Simulation summary

With hybrid DFT (HSE06), we obtain for the Mg-Ta pair (Mg_Hf–Ta_Hf) in ZrHfO₄ (No. 7) (polar orthorhombic phase, Hf and Zr in alternate (001) planes, charge 0, spin 1/2, about C1 symmetry, nucleus: O with 1 Mg at 2.10 Å, 1 Hf at 2.27 Å and 1 Zr at 2.28 Å, with the most spin) a p contribution to the site's PAW-sphere spin magnetisation of 0.693 electrons. Calculations on the Al-Si pair (Al_Zr–Si_Zr) in monoclinic ZrO₂ (charge 0, spin 1/2, about C1 symmetry, nucleus: O with 1 Si at 1.64 Å, 1 Al at 2.00 Å and 1 Zr at 2.23 Å, 4.25 Å from the atom with the most spin) with hybrid DFT (HSE06) (remark: a lower, rearranged state exists) yield a p contribution to the site's PAW-sphere spin magnetisation of 0.019 electrons. With hybrid DFT (HSE06), we obtain for Ag on Hf's site in monoclinic HfO2 (P21/c) (charge -2, spin 1/2, about C1 symmetry, nucleus: O with 2 Hf at 1.97 to 2.07 Å and 1 Ag at 2.07 Å, 2.07 Å from the atom with the most spin) a p contribution to the site's PAW-sphere spin magnetisation of 0.093 electrons. With hybrid DFT (HSE06), we obtain for the Be-Ti pair (Be_Al–Ti_Al) in AlN (charge -1, spin 1/2, about Cs symmetry, nucleus: N with 3 Al at 1.87 Å and 1 Ti at 2.14 Å, 2.14 Å from the atom with the most spin) a p contribution to the site's PAW-sphere spin magnetisation of 0.001 electrons. Calculations on the N-vacancy pair (N_O–V_Al) in theta-Al₂O₃ (No. 12) (charge -3, spin 1/2, on the Al site with 4 O at a mean 1.77 Å and the O site with 3 Al at a mean 1.83 Å, about Cs symmetry, nucleus: O with 4 Al at 1.80 to 2.03 Å, 2.46 Å from the atom with the most spin, mean of 2 alike) with hybrid DFT (HSE06) yield a p contribution to the site's PAW-sphere spin magnetisation of 0.022 electrons. Calculations on the Cl-Mg pair (Cl_O–Mg_Ga) in monoclinic Ga₂O₃ (charge +1, spin 1/2, on the O site with 3 Ga at a mean 1.91 Å and the Ga site with 6 O at a mean 2.00 Å, about C1 symmetry, nucleus: O with 3 Ga at 1.84 to 1.95 Å, 3.08 Å from the atom with the most spin) with hybrid DFT (HSE06) yield a p contribution to the site's PAW-sphere spin magnetisation of 0.017 electrons.